Within CCSD(T)//ωB97X-D3(BJ), the gas-phase dissociative ionization e⁻ + AlMe3(C2H4) → AlMe3⁺ + C2H4 + 2 e⁻ (remark: not checked against measurements) is found to have a 0 K thermochemical limit for the reaction of 9.26 eV.
Within rev-vdW-DF2, adsorbed NO on the Si-terminated (112) surface of tetragonal WSi2 (cell cross-section 1.24 nm^2) (remark: the surface itself rearranges; lies above a mixture of thinner and denser layers in rev-vdW-DF2) is found to have a Φ at 8.0 adsorbates per nm² of 5.97 eV and a q_Bader per adsorbate (average, 8.0 nm⁻²) of -2.14 e.
SiH adsorbed on the Si-terminated (10-11) surface of hexagonal MoSi2 was studied in r2SCAN+rVV10//rev-vdW-DF2 (remark: the same calculation in rev-vdW-DF2 missed its lab check), where its E_form using SiH4 gas and H2 gas as references equals -0.91 eV.
Within ωB97M-V//r2SCAN+rVV10 with a CCSD(T) cluster correction, the reaction O-MoCl2(OH)2* + H2O → O-MoCl(OH)3* + HCl (co-reactant's ligand exchange; following O-H* + MoCl5 → O-MoCl4* + HCl and then O-MoCl4* + H2O → O-MoCl3(OH)* + HCl and then O-MoCl3(OH)* + H2O → O-MoCl2(OH)2* + HCl; the grafted Mo is bonded to one O of the surface) on α-cristobalite SiO2(101) with single silanols (one OH per surface Si) at 4.9 per nm² (periodic surface cell, 1.63 nm²) (remark: not checked against measurements; other bonds change too) is found to have an overall reaction energy, from separated reactants to separated products of 0.20 eV, a reaction energy excluding product desorption (separated reactants to adsorbed products) of -0.12 eV and a desorption energy of the gaseous product of 0.32 eV.